Computed values

Within optPBE-vdW, cubic TaMnIrAl (space group F-43m) (+1.5% axial strain along [111] at fixed cross-section) (remark: doubtful: the gap is so narrow that the bands may be crossed or inverted) is found to have a theoretical Eg of 0.1 eV. monoclinic Ba₂SrTeS₂ (space group Cm) was studied in r2SCAN meta-GGA, where its volume equals 35 Å3/atom. Within rVV10, hexagonal ZnPbSSe (space group P-6m2) is found to have a volume of 23 Å3/atom. tetragonal SrCuPtGa₂ (space group I-4m2) was studied in r2SCAN+SOC, where its ΔHf equals -0.6 eV per atom. Within PET-OMat-S (machine-learned potential), tetragonal ZnAgVO₄ (space group I-4) is found to have a volume of 16 Å3/atom. tetragonal RuPd₂NiGe₂ (space group P-4m2) was studied in DFT (PBEsol), where its density of states within about 0.2 eV of the Fermi energy equals 0.788 states/eV per atom, its Voigt–Reuss–Hill shear modulus equals 43.01 GPa, its Hill-averaged Young's modulus equals 119.8 GPa, its C11 equals 208.2 GPa, its C12 equals 168.6 GPa and its C13 equals 162.4 GPa. Within r2SCAN meta-GGA, rhombohedral strontium hexafluoroplumbate (SrPbF₆) (space group R-3) (applied [1-100]–[11-20] shear of +2.25%) (remark: doubtful: the cells may differ in a second way, such as a distortion that only some of them made, so their differences needn't come from the stated change) is found to have an ε(0) of 5. tetragonal NiCu₂Al (space group P4/mmm) was studied in DFT (PBEsol), where its density of states within about 0.2 eV of the Fermi energy equals 0.466 states/eV per atom, its ⟨vF⟩ equals 5.541 10⁵ m/s, its Voigt–Reuss–Hill shear modulus equals 66.35 GPa, its Hill-averaged Young's modulus equals 176.2 GPa, its C11 equals 212.8 GPa and its C12 equals 162.3 GPa.